Computed values

compound  symmetry  case  theory  remark  result
Cs$_{3}$MgBr$_{6}$  Cmc2$_{1}$  -  r2SCAN+rVV10  -  4p-projected local density of states at the Fermi level per eV per bromine atom 0.075
ZrNiRhZn  I$\bar{4}$m2  -  DFT (r2SCAN)  -  Drude plasma energy ħΩ_p 4.60 eV; RMS Fermi velocity 5.93 ×10⁵ m/s; ρ$_{0λ}$ product 14.0 ×10⁻¹⁶ Ω m²; ω$_{p}$,min 2.69 eV; Drude plasma energy (maximum over directions) 7.00 eV; resistivity–mean free path product along the best axis 5.98 ×10⁻¹⁶ Ω m²
La$_{2}$Ru$_{4}$Ge$_{3}$P  P4mm  -  DFT (r2SCAN)  -  imaginary dielectric function ε$_{2}$ (interband only) at 0.5 eV 27; imaginary dielectric function ε$_{2}$ (interband only) at 0.75 eV 27; imaginary dielectric function ε$_{2}$ (interband only) at 1 eV 20; imaginary dielectric function ε$_{2}$ (interband only) at 1.25 eV 14; imaginary dielectric function ε$_{2}$ (interband only) at 1.5 eV 14; imaginary dielectric function ε$_{2}$ (interband only) at 2 eV 15
MgPdPt$_{4}$As  P4/mmm  -  DFT (r2SCAN)  -  elastic stiffness constant C$_{11}$ 272 GPa; elastic stiffness constant C$_{12}$ 176 GPa; elastic stiffness constant C$_{13}$ 141 GPa; elastic stiffness constant C$_{33}$ 266 GPa; elastic stiffness constant C$_{44}$ 71.6 GPa; elastic stiffness constant C$_{66}$ 119 GPa
LaCoN3  P-1  -  DFT (r2SCAN)  -  average Bader volume of La 20.5 Å³; average Bader volume of Co 14.4 Å³; average Bader volume of N 14.1 Å³
UZnCsSe3  No. 63  -  r2SCAN+rVV10 shifted to the HSE06 gap  -  calculated absorption onset relative to the band gap 0.04 eV; direct optical absorption onset E$_{onset}$ at 10 μm⁻¹ 1.44 eV; direct absorption coefficient at 589 nm 4.6 per μm; ideal PCE at 0.5 μm absorber thickness (direct transitions only) 32.5 %
PoCl$_{6}$F$_{2}$  P$\bar{1}$  -  r2SCAN+rVV10 shifted to the HSE06 gap  -  index of refraction at 589 nm along a principal axis tilted 3° from a 1.77; RI at 589 nm (vibration direction 31° from b) 2.22; refractive index at 38° from [001] at a wavelength of 589 nm 2.59
Zr$_{2}$RhGe$_{2}$  P4/mbm  -  DFT (r2SCAN)  -  CIELAB lightness L* 75; a* 0.00; b* coordinate in CIELAB colour space 0.00; C* value in CIELAB color space 1
Nb$_{2}$NiSe$_{6}$  C2/m  -  r2SCAN+rVV10  -  elastic stiffness constant C$_{46}$ -5.5 GPa
Li$_{2}$Mg$_{2}$IrAuIn$_{2}$  P$\bar{4}$m2  -  DFT (r2SCAN)  -  minimum Ir–In interatomic distance 2.76 Å; minimum Li–In interatomic distance 2.76 Å; minimum Li–Mg interatomic distance 2.77 Å; minimum Mg–Au interatomic distance 2.86 Å
Sn$_{5}$S$_{2}$I$_{6}$  C2/m  119Sn Mössbauer spectroscopy  r2SCAN+rVV10  -  mean isomer shift δ with respect to CaSnO$_{3}$ or SnO$_{2}$ 3.75 mm/s
TlCoNbS3  P21/m  -  DFT (r2SCAN)  -  electron occupation of the 3p subshell per sulfur atom 4.6; occupied S 3p band center relative to the valence band maximum -4.12 eV
V$_{3}$Cr$_{2}$Mn  P4/mmm  -  DFT (r2SCAN)  -  CIELAB lightness L* 77; a* 1; b* coordinate in CIELAB colour space -4; C* value in CIELAB color space 4
LiZrNiGa  F$\bar{4}$3m  -  DFT (r2SCAN)  -  elastic stiffness constant C$_{11}$ 206 GPa; elastic stiffness constant C$_{12}$ 82.5 GPa; elastic stiffness constant C$_{44}$ 98.3 GPa
Ta2Nb5Ir  I4/mmm  -  DFT (r2SCAN)  -  elastic stiffness constant C$_{11}$ 312 GPa; elastic stiffness constant C$_{12}$ 175 GPa; elastic stiffness constant C$_{13}$ 151 GPa; elastic stiffness constant C$_{33}$ 313 GPa; elastic stiffness constant C$_{44}$ 74.0 GPa; elastic stiffness constant C$_{66}$ 98.9 GPa
Cs$_{3}$Cu$_{3}$P$_{2}$  R$\bar{3}$m  -  r2SCAN+rVV10 shifted to the HSE06 gap  -  n(0) 2.55; optical dielectric constant 6.49; refractive index n (λ = 589 nm) 3.05; long-wavelength birefringence 0.119; birefringence (λ = 589 nm) 0.218; direct optical absorption onset E$_{onset}$ at 1 μm⁻¹ 2.08 eV
KCuCdF6  Imma  -  DFT (r2SCAN)  -  net spin moment 0.00 μB per atom
CaNi  P6$_{3}$/mmc  -  r2SCAN+rVV10  metallic, and in good metals electrons carry most of the heat  Pugh ratio (K/G) 2.16; longitudinal wave velocity 4.10 km/s; shear-wave speed c$_{s}$ 2.20 km/s; mean acoustic wave velocity 2.45 km/s; Θ$_{D}$ 252 K; minimal lattice thermal conductivity (k$_{min}$) 0.56 W/(m·K)
InAsSe$_{3}$S  P1  -  r2SCAN+rVV10  -  magnitude of C$_{Q}$(As) 8.47 MHz; As NQR frequency ν$_{NQR}$ (highest line) 4.87 MHz; EFG tensor eigenvalue V$_{zz}$ for S 19.0 ×10²¹ V/m²; η$_{Q}$(S) 0.83; magnitude of C$_{Q}$(S) 31.9 MHz; S NQR frequency ν$_{NQR}$ (highest line) 17.7 MHz
MnVO$_{4}$  Cm  -  r2SCAN+U shifted to the HSE06 gap  -  calculated absorption onset relative to the band gap 0.23 eV; direct optical absorption onset E$_{onset}$ at 10 μm⁻¹ 2.40 eV; direct absorption coefficient at 589 nm 0.00 per μm; ideal PCE at 0.5 μm absorber thickness (direct transitions only) 16.0 %
SrAgCrF$_{6}$  P2$_{1}$/c  -  r2SCAN+U  -  electron DOS effective mass 0.58 m_0; N$_{c}$ at room temperature 1.1e+19 per cm³; energy offset of the next same-spin conduction band 0.20 eV; energy distance to the bottom of the conduction band of opposite spin 0.13 eV; hole eff. mass 12 m_0; valence-band density-of-states effective mass 6.7 m_0
Cs$_{3}$MoBr$_{7}$  Cm  -  r2SCAN+U+rVV10  -  electron DOS effective mass 2.4 m_0; N$_{c}$ at room temperature 9.4e+19 per cm³; energy offset of the next same-spin conduction band 2.31 eV; energy distance to the bottom of the conduction band of opposite spin 1.69 eV; hole eff. mass 3.4 m_0; valence-band density-of-states effective mass 2.1 m_0
NiRh$_{4}$In$_{5}$  P4/mmm  -  DFT (r2SCAN)  -  shear modulus G 58.7 GPa; Young's modulus (Y) 157 GPa; Poisson's ratio ν 0.34; density 10.7 g/cm³; K 164 GPa; elastic anisotropy index Aᵁ 1.2
Y$_{2}$CoAu  Amm2  -  DFT (r2SCAN)  -  minimum Co–Au interatomic distance 2.76 Å; minimum Y–Co interatomic distance 2.94 Å; minimum Y–Au interatomic distance 2.95 Å